Crystal, Space group, Case, Method, Remark, Result
gas-phase EI fragmentation of Ni(allyl) giving [allyl]⁺ + Ni + 2e⁻, -, -, B2GP-PLYP-D3(BJ)//ωB97X-D3(BJ), not checked against measurements, reaction threshold energy from thermochemistry at 0 K 9.89 eV
"(La, P) co-doped monoclinic Hf0.5Zr0.5O2 (P21/c) with 6.25% La and 6.25% P on the cation sites", -, "cell and ions relaxed to zero stress, single Hf14Zr14La2P2O64 SQS cell", LDA, not checked against measurements, smallest pseudocubic lattice constant 5.132 Å; second-longest pseudocubic lattice parameter 5.146 Å; longest pseudocubic lattice constant 5.318 Å
clean Ge(001)-(2×1) surface, -, "reaction AsH3(g) → AsH2* + H* (dissociative adsorption; AsH2 goes to the Ga atom and H to the Ge atom) at the two atoms of one dimer (bare Ge and bare Ga), surface cell area 2.56 nm²", transition-state theory on r2SCAN+rVV10, this method missed its lab check on barriers; a higher saddle may lie on the way; the adsorbed state is at another site, "log₁₀ of the first-order rate constant for reaction from the adsorbed state, in s⁻¹, at 300 °C 6.4; log₁₀ of the first-order rate constant for reaction from the adsorbed state, in s⁻¹, at 400 °C 7.4; log₁₀ of the first-order rate constant for reaction from the adsorbed state, in s⁻¹, at 500 °C 8.1"
Y5Al3C4, P4/mbm, at the r2SCAN equilibrium geometry, r2SCAN + Boltzmann transport with a constant relaxation time, this method missed its lab check on Hall coefficients for a constant mean free path, "ordinary RH (B ∥ a, B → 0, 295 K) -6.75 ×10⁻¹⁰ m³/C; low-field ordinary RH (295 K, H ∥ c) -17.0 ×10⁻¹⁰ m³/C; ordinary Hall coefficient R0 in the weak-field limit at 295 K, averaged over directions (negative for electron-like carriers) -10.2 ×10⁻¹⁰ m³/C"
"a-InGaZnO4 (low density, 5.53 g/cc)", -, "O atom (bonded to 1 In, 1 Ga and 2 Zn; 3.40 Å from the defect) at interstitial H (charge +1; as a hydroxyl; nearest metals In at 2.6 Å, In at 2.7 Å, Zn at 2.8 Å, Zn at 3.0 Å and In at 3.1 Å)", r²SCAN, "not checked against measurements; a learned potential made the glass; without the cell's charged background, about 0.2 eV higher per unit of positive charge; with the core hole its sign may differ", "initial-state O 1s core-level binding energy shift relative to the O average in the defect-free film -0.10 eV; O 1s binding energy shift in the initial-state approximation, relative to the same atom without the defect -0.01 eV"
"chlorinated (-111) surface of monoclinic HfO2, with 2.3 terminal and 6.9 bridging Cl per nm²", -, "etch step *HfCl2 + *O + HF(g) + H2O(g) → *HfCl2-F + *O-H + H2O(g) (HF splitting its H-F bond over HfCl2 and O, with H2O as the proton's relay), at a site where one Hf atom starts bonded to O at 1.98, O at 2.03, O at 2.06, O at 2.17, O at 2.31, Cl at 2.42, Cl at 2.73 Å, 1.31 nm² cell", r2SCAN+rVV10, not checked against measurements; a barrierless path may exist; a better way to the gas may need less; a higher saddle may lie on the way; includes the strain of a crowded layer, "max_(i<j) (Ej − Ei) along the reaction path, including desorption 1.81 eV"
"oxygen-deficient ferroelectric o-phase HfO2 (Pca2_1), uncompensated, O-site vacancy fraction 3.12%", -, "(111) film at -2% biaxial strain, Hf32O62 cell, uniform polarization reversal with the polar and spacer layers swapping roles", HSE06 on r2SCAN+rVV10 geometries, -, calculated bandgap energy (at the transition state) 2.34 eV
clean (100) surface of silicon with p(2×2) ordering of buckled dimers, -, "C atom (in C3H9Si; bonded to 3 H and Si; one of 3 alike) of reacted SiMe3(NHSiMe3) (split into C3H9Si (on Si) and C3H10NSi (on Si)), adsorption density 0.85 nm⁻²", r2SCAN+rVV10, other products may be lower, d_C-H 1.09 Å; d_C-Si 1.88 Å; z coordinate relative to the highest non-hydrogen atom of the slab without adsorbate 3.0 Å
TiCl3 on Si-terminated C54-TiSi2(111), -, -, detailed balance with unit sticking on rev-vdW-DF2, this method missed its lab check on binding energies, log10 of the desorption rate constant in s⁻¹ at 200 °C -3.0; log10 of the desorption rate constant in s⁻¹ at 300 °C 0.4; log10 of the desorption rate constant in s⁻¹ at 400 °C 2.8
Mn at a (10-13)[1-210] STGB in hcp Ru, -, "substitutional at Ru site, 4.5 solute atoms/nm²", PBEsol + Landauer transport, the same calculation in r2SCAN missed its lab check on pure metals' clean boundaries; the functionals differ widely on the added resistance; what a magnetic solute adds depends strongly on the functional; may not be converged, RA_doped − RA_clean 0.074 fΩ m²; resistance-area product 0.394 fΩ m²; mean electron reflection probability 40.8 %; area-normalized Landauer conductance 1.036 ×10¹⁵ S/m²
"wz-AlN:Mg,V with 33.3% Mg and 16.7% V as percentages of all cation sites", -, "cell and ions relaxed to zero stress, single Al24Mg16V8N48 SQS cell", r2SCAN+rVV10, -, mean qB(Al) 2.49 e; mean qB(V) 1.99 e; mean qB(Mg) 1.69 e; mean qB(N) -2.14 e
GaAs, F-43m, "Bi_As at the Ga core of the 90° Shockley partial dislocation, Burgers vector 1/6⟨112⟩, line along ⟨110⟩, glide plane (111), core structure: glide set, with the double-period reconstruction, one defect per 16.0 Å of line", HSE06 on r2SCAN geometries, the same calculation in r2SCAN missed its lab check in Si, "dislocation binding energy of the defect with charge 0, positive if attractive 0.58 eV"